DFT results

[r2SCAN+rVV10] ZrO₂:Al,Ce (antipolar Pbca, Al = 6.25% of cations, Ce = 3.12% of cations, compensating V_O = 1.56% of O sites), zero pressure, one Zr₂₉Al₂CeO₆₃ SQS: cell volume divided by the number of cation sites = 33.52 Å³
[CCSD(T)//ωB97X-D3(BJ)] gas-phase dissociation MgCl(OMe) → MgCl + OCH3 (remark: not checked against measurements): 0 K bond dissociation energy = 4.16 eV
[ωB97M-V/SMD//B3LYP-D4] the first intermediate in the aqueous cleavage of the Hf-O bond of HfF3-OSi(OH)3 (a cluster model of a silicate of Hf) by HF, 3 further explicit waters, etchant at 1 mol/L, a path on which the metal first binds the new group; at this point: with the bond whole and a new group other than water on the metal: Wiberg bond index of the Hf–O bond to the leaving group = 0.66, IAO partial charge of the central Hf = 1.89 e, IAO partial charge of the leaving oxygen atom = -0.99 e
[r2SCAN with half a core hole] amorphous mixed oxide of indium, gallium and zinc in the atomic proportions 5:1:6, O atom (neighbours Zn at 1.90 Å (which has 4 O), In at 2.10 Å (6 O), In at 2.16 Å (6 O)), pristine structure from quench run 2, 1 eV line broadening, absolute energy scale set by the measured peak of ZnO (remark: not checked against measurements; a learned potential made the glass): O K-edge XANES peak height (absolute cross section, peak 1 of 2) = 1.19 Mb, peak absorption cross section at the oxygen K edge (2nd peak out of 2) = 1.00 Mb
[r2SCAN-D4//PBE0-D3(BJ)] gas-phase reaction Ru(acac)3 + H2O → Ru(OH)(acac)2 + Hacac, acac: acetylacetonato (remark: not checked against measurements): heat of reaction at 298 K (ΔH, negative if exothermic) = 142.9 kJ/mol
[optB88-vdW//r2SCAN+rVV10] a-HfO₂ (6.7 OH/nm²), reaction C5H7O2* + H2O → Hacac + OH* at a full inhibitor layer of acetylacetone (enol) (bound by Hacac + OH* → C5H7O2* + H2O; 3.3 per nm²), cell footprint 1.19 nm² (remark: r2SCAN+rVV10 missed its lab check on layers' densities and losses; one patch of a glass that a learned potential made): ΔE, separated reactants → separated products = 0.84 eV
[r2SCAN+rVV10] initially bare amorphous InGaZnO₄ surface at an adsorbed HCl coverage of 6.0 nm⁻², simulation cell with a 1.16 nm² cross-section parallel to the surface (remark: a rebuilt layer, which a real surface needn't reach; from a provisional projection; one patch of a glass that a learned potential made): average ICOHP per intact Zn–O backbond prior to modification, for raised surface Zn coordinated to 3 added Cl = -1.99 eV, bond-averaged ICOHP after modification between a lifted surface Zn bound to 3 added Cl and the O neighbours to which it is still back-bonded = -1.56 eV
[r²SCAN] amorphous mixed oxide of indium, gallium and zinc in the atomic proportions 10:1:1, Zn atom (bonded to 5 O; 3.59 Å from the defect) at interstitial H (charge -1; as H on metal; nearest metals In at 1.8 Å, In at 2.1 Å, In at 2.9 Å, In at 2.9 Å and In at 3.2 Å) (remark: such values missed their lab check; a learned potential made the glass; usually not the lowest form at this charge): ⁶⁷Zn quadrupole coupling constant (C_Q) = 21.6 MHz, η (EFG) = 0.69
[HSE06] a Si dangling bond (backed by three Si) near the interface of ZrO2/SiO2 on Si(001), 0.7 Å into the Si from interface 4, the lower (001) face of Si against SiO2 (remark: one site in one model): total spin magnetisation in charge state 0 = 1 μ_B, shortest bond distance from the Si atom, to a neighboring Si, charge state 0 = 2.328 Å, Q(Si) from IAO analysis, charge state 0 = -0.05 e, maximum on-site spin moment from Hirshfeld partitioning, on Si, charge state 0 = 0.55 μ_B
[r2SCAN+rVV10] bare Cu(111) surface, reaction HfCp(NMe2)3 → C11H22HfN3* + H* (by C-H scission; HfCp(NMe2)3 = (cyclopentadienyl)tris(dimethylamido)hafnium) at a full inhibitor layer of acetic acid (bound by AcOH → C2H3O2* + ½ H2; 6.7 per nm²), cell footprint 1.48 nm² (remark: the inhibitors move aside, over an unknown barrier): Bader net atomic charge of the reacting Cu at the saddle point = 0.20 e, Bader net atomic charge of the reacting C at the saddle point = 0.58 e, Bader net atomic charge of the reacting H at the saddle point = -0.19 e
[r2SCAN+rVV10] (2×1)-reconstructed Si(100) surface with each dimer atom capped by a single H, etch step (*Si)2(*SiH)SiH + HCl(g) → (*Si)2SiHCl + *SiH2 (HCl breaking the Si-Si dimer bond; doped with As; As in place of a subsurface Si, two bonds from the site), computational cell spanning 1.18 nm² in the surface plane (remark: not checked against measurements; a state is metallic, and so sensitive to the k-mesh; for very heavy doping, and the dopant's effect is uncertain by about 0.1 eV): E(product) − E(separated reactants) = -0.83 eV
[r²SCAN] amorphous mixed oxide of indium, gallium and zinc in the atomic proportions 5:1:3, In atom (bonded to 6 O; to 5 O without the defect; 2.60 Å from the defect) at an O vacancy (charge +2; the missing O was bonded to 3 In and 1 Ga; nearest metals In at 2.3 Å, In at 2.3 Å, Ga at 2.5 Å, In at 2.6 Å and In at 3.4 Å) (remark: such values missed their lab check, which had only other elements; a learned potential made the glass): ¹¹⁵In NQCC (C_Q) = -238 MHz, η (EFG) = 0.77
[r2SCAN+rVV10] shorted FeCAP made of (001)-oriented Pca21 Hf₀.₅Zr₀.₅O₂ and Rh(110) electrodes, 8 cation planes thick, ordered alloy, fcc Rh strained to fit the film, abrupt single-domain model, polarization counted from cubic fluorite, polarized from bottom to top, with one O vacancy in the outermost layer at the top interface, one per 79 Å², neutral cell, planes counted from the interface that the polarization points away from (remark: not checked against measurements): average atoms-in-molecules (AIM) charge per cation in cation layer 1 = 2.59 e, average atoms-in-molecules (AIM) charge per cation in cation layer 2 = 2.67 e, average atoms-in-molecules (AIM) charge per cation in cation layer 3 = 2.67 e, average atoms-in-molecules (AIM) charge per cation in cation layer 4 = 2.67 e, average atoms-in-molecules (AIM) charge per cation in cation layer 5 = 2.67 e, average atoms-in-molecules (AIM) charge per cation in cation layer 6 = 2.67 e
[rev-vdW-DF2] elementary step CH₃CH₂OH* + * → CH₂CH₂OH* + H* on Rh(111): TS C···H distance (bond cleavage) = 1.50 Å, imaginary frequency of the transition state (magnitude, rigid slab) = 899 cm⁻¹, net charge on the adsorbate at the saddle point (Bader partitioning) = 0.02 e, zero-point energy contribution to the forward activation barrier = -0.14 eV
[rev-vdW-DF2//r2SCAN+rVV10] methylated a-SiO₂ representing SiOCH, with surface densities of 2.8 nm⁻² for Si-CH₃ and 1.4 nm⁻² for OH, reaction toluidine → C7H8N* + H* (by N-H scission, opening one of the surface's Si-O bonds; toluidine = p-toluidine), cell footprint 1.45 nm² (remark: not checked against measurements; one patch of a glass that a learned potential made; the slab may have a lower form): energy change of reaction from isolated reactants to adsorbed products = 0.53 eV
[HISS] oxygen vacancy near the a-Al₂O₃/a-InGaZn₄O₇ interface, 1.4 Å into the amorphous InGaZn4O7 from interface 2, total charge +1, reaction: H in the O vacancy → the vacancy + H on a nearby anion (remark: one path at one site in one model; the products have a lower arrangement; not checked against measurements): activation energy for the reverse reaction, Ea,r = 0.92 eV, reaction energy = 1.09 eV
[HSE06 on r2SCAN+rVV10 geometries] o-HfO₂:Zr (Pca2₁, 75% of cations) with the dopants filling successive neighbouring cation planes stacked along [100], Zr₂₄Hf₈O₆₄ cell at zero stress, most favorable ferroelectric switching path found without constraints in 32 formula units (remark: not checked against measurements): ferroelectric switching barrier = 48.3 meV per formula unit
[r2SCAN+rVV10] coherent epitaxial Mg layer on clean c-TaN(100), 3 ML (remark: a soft, vacancy-free slab, unlike the real crystal; the slab's layers can slide, which moves energies by 0.2 eV): electron work function = 3.78 eV, nearest-neighbour distance between first-layer atoms and substrate N atoms = 2.17 Å, magnitude of the Hirshfeld spin population N↑ − N↓ per atom in the top layer = 0.00 μ_B
[PBE0-D3(BJ) on r2SCAN+rVV10 geometries] a-SiCN:H (21 at.% H, Si₄₆N₃₂C₂₆H₂₈), reaction Si-C + NH3 → Si-NH2 + H-C of one molecule with one Si-C bond, at one bond of length 1.96 Å chosen for a low saddle-point energy, nearest neighbours 1 H and 3 C for the attacked Si and 4 Si for the leaving C (at 87°, 99° and 117° relative to the bond) (remark: the glass is a bond-switching model; this glass's gap and easiest reactions may be those of defects; the highest of 2 saddles): computed Γ-point band gap of the cell at the transition state = 4.04 eV
[r²SCAN] W at the coincidence interface of Mo(110) with Al-terminated α-Al2O3(0001), most stable site, one solute atom per 0.77 nm², matched at 11:4 surface cells, rotated by 7.1°, Al2O3 strained by 2.4% and -3.9% (remark: an idealized interface, with no sites tried inside the Al2O3): r_min(W–Mo) measured from the solute = 2.68 Å, Bader charge on the W solute atom = -0.16 e, site volume of the W solute from Voronoi tessellation = 15.6 Å³
[r2SCAN molecular dynamics] (100) face of Si₀.₅Ge₀.₅, 2×1 reconstructed and covered with one hydrogen per dimer atom, after gaining 0.8 HF units per square nanometer, recoil ejection of GeH2 from the surface, kick along the outward normal to the group GeH2 as a whole, which has 1 Ge-Si and 1 Ge-Ge bonds to the surface and whose Ge lies 1.38 Å below the highest atom, 1.22 nm² cell at 0 K, one trajectory after a recoil of 5.391 eV: largest force drawing GeH₂ back toward the surface = 3.24 eV/Å, upward displacement of the GeH₂ at maximum restoring force = 1.13 Å, GeH₂ exit angle relative to the normal as it clears the surface = 13 degrees, E_trans,∥(GeH₂) on clearing the surface = 0.00 eV, KE_rot + KE_vib of GeH₂ as it clears the surface = 0.01 eV, Ek(slab) when the GeH₂ gets clear of the surface = 0.68 eV
[PBEsol on rescaled r2SCAN geometries] tetragonal NbAs (I4₁md, #109), freestanding 1.18 nm (001) film, 8 atomic layers thick, inequivalent surfaces, Nb-terminated top covered by an ordered nitrogen overlayer at 8.3 atoms nm⁻², T = 300 K, current ∥ the less conductive in-plane ⟨100⟩ axis (remark: not checked against measurements): Sharvin conductance per unit width = 5.25 G₀/nm, area-specific ballistic conductance G_bal/A = 0.348 ×10¹⁵ S/m², area-normalized ballistic conductance relative to bulk = 6.41, conductivity ratio σ/σ_bulk assuming equal, constant relaxation times = 4.41, ballistic conductance relative to the clean film along the same crystal direction = 0.952
[r²SCAN] amorphous mixed oxide of indium, gallium and zinc in the atomic proportions 3:1:1, O atom (bonded to 2 In and 2 Zn; to 2 In and 1 Zn without the defect; 3.42 Å from the defect) at interstitial H (charge -1; as a hydroxyl; nearest metals Zn at 2.5 Å, Ga at 2.5 Å, Zn at 2.5 Å, In at 2.6 Å and In at 2.8 Å) (remark: such values missed their lab check; a learned potential made the glass; it may ionize in a larger cell; metals trap two of the electrons, and in HSE06 such forms are almost never as stable as charge +1; includes a lasting rearrangement of the glass): ¹⁷O NMR quadrupolar coupling parameter C_Q = 3.59 MHz, η (EFG) = 0.55
[TASK] an O vacancy with added H and F near the interface of amorphous Al2O3 on amorphous InGaZnO4, 2.4 Å into the amorphous InGaZnO4 from interface 1 (remark: one site in one model; the glass itself may hold the carrier; the same calculation in HSE06 missed its lab check): +2/0 trap level above the valence band edge of amorphous InGaZnO₄ = 2.40 eV
[ωB97M-V//ωB97X-D3(BJ)] gas-phase dissociation CH2C≡CH⁻ → C2H⁻ + CH2, parent molecule: propargyl radical (remark: not checked against measurements): fragmentation energy at 0 K = 4.21 eV
[scalar-relativistic CCSD(T)] pair of neutral Cr and Co atoms in vacuum, lowest state found, impact parameter b = 0, vs. Ecm (remark: not checked against measurements; less sure, as one determinant describes the pair poorly): distance of closest approach at 1 eV = 1.725 Å, distance of closest approach at 3 eV = 1.517 Å
[LAK on r2SCAN geometries] amorphous In-Ga-Zn oxide (In:Ga:Zn = 1:1:2), Zn atom (bonded to 4 O; 2.26 Å from the defect) at an O vacancy (charge 0; the missing O was bonded to 1 In, 1 Ga and 2 Zn; nearest metals Zn at 1.6 Å, In at 1.9 Å, Zn at 2.3 Å, Ga at 2.5 Å and Zn at 3.2 Å) (remark: such values missed their lab check; a learned potential made the glass; it may ionize in a larger cell; includes a lasting rearrangement of the glass): ⁶⁷Zn quadrupole coupling constant (C_Q) = 26.6 MHz
[ωB97M-V with measured sublimation enthalpies and rev-vdW-DF2's formation energy of the solid] reaction Cu(hfac)2(g) + 2 Al(C2H5)3(g) → CuAl2(s) + 3/2 CF3CHCHC(CF3)O(g) + 6 C2H4(g) + HCHO(g) + 3/2 CO(g) + 3 HF(g), hfac: hexafluoroacetylacetonate (remark: this method missed its lab check): reaction enthalpy at 298 K = 4.41 eV
[ωB97M-V//ωB97X-D3(BJ)] Co(CO)₂(NO)⁻ formation from gaseous Co(CO)₃(NO) by electron-induced dipolar dissociation with loss of CO⁺ (remark: not checked against measurements; spin-contaminated): Eth (thermochemical, 0 K) = 13.86 eV
[r²SCAN] hexagonal TaN (P6̄m2, #187), vacancy-assisted ruthenium migration, N sublattice, paired with V_N, rich limits at the elemental references or the onset of spontaneous vacancy formation, other compounds not considered (remark: this method missed its lab check; may not be converged with the cell's size; diffusion in real samples may be far faster): Ta-rich activation energy for diffusion via equilibrium vacancies = 4.30 eV, N-rich activation energy for diffusion via equilibrium vacancies = 6.95 eV
[r2SCAN+rVV10+SOC] C_S substitutional impurity in free-standing monolayer GeS with a puckered honeycomb lattice (remark: such values missed their lab check): (+1/0) CTL above the VBM = -0.32 eV, donor ionization energy (+1/0) = 2.27 eV, ε(+1/0) vs. vacuum = -5.65 eV, acceptor ionization energy (0/-1) = 1.23 eV, (0/-1) CTL below the CBM = 0.72 eV, ε(0/-1) vs. vacuum = -4.10 eV
[r²SCAN] Σ57(774)[11̄0] STGB in bcc W: radius of the largest empty sphere, measured to the nearest atom center = 2.16 Å